Task: estimate the DFT-r2SCAN result for DyNiIn2 in Cmcm.
Answer: wavelength (dip in reflectance) 460 nm and reflectance (dip in reflectance) 46 %

Task: estimate the DFT-r2SCAN result for NiAuBi in F4̄3m.
Answer: wavelength (dip in reflectance) 740 nm and reflectance (dip in reflectance) 61 %

Task: estimate the DFT-r2SCAN result for Li3Cu4F12 in Im-3.
Answer: wavelength (dip in reflectance) 680 nm and reflectance (dip in reflectance) 0.0 %

Task: estimate the DFT-r2SCAN result for Sc₂IrGa₃ in P6₃/mmc.
Answer: wavelength (dip in reflectance) 420 nm and reflectance (dip in reflectance) 44 %